Calculated properties

YZrPt6 [#123] by r²SCAN => bulk modulus B 210 GPa